Simulation summary

monoclinic HfO2 (space group P21/c), interstitial N, net spin 1 μB at charge 0 and 0 μB at charge -1 | r2SCAN (remark: such barriers missed their lab check, and real ones can be far lower) | classical capture barrier from the configuration-coordinate curves (electron capture at charge 0) 0.30 eV | Marcus capture barrier (electron capture at charge 0) 0.24 eV
beta-Si3N4 (space group P63/m), Sb on Si's site, net spin 0 μB at charge +1 and 1 μB at charge 0 | HISS (remark: one charge is never the lowest (negative U); such barriers missed their lab check, and real ones can be far lower) | classical capture barrier from the configuration-coordinate curves (hole capture at charge 0) 1.71 eV | Marcus capture barrier (hole capture at charge 0) 1.30 eV
α-quartz silica, beryllium atom occupying a silicon lattice site, total spin moment of 1 μB in the -1 charge state and 0 μB in the -2 charge state | r2SCAN (remark: such barriers missed their lab check, and real ones can be far lower) | classical capture barrier from the configuration-coordinate curves (hole capture at charge -2) 1.79 eV | Marcus capture barrier (hole capture at charge -2) 1.41 eV
4H-SiC (space group P63mc), F on C's site, on the quasi-cubic site of C, net spin 0 μB at charge +3 and 1 μB at charge +2, in a metastable form at charge +3 | DD-r2SCAN (remark: one charge is never the lowest (negative U); such barriers missed their lab check, and real ones can be far lower) | classical capture barrier from the configuration-coordinate curves (hole capture at charge +2) 0.11 eV | Marcus capture barrier (hole capture at charge +2) 0.18 eV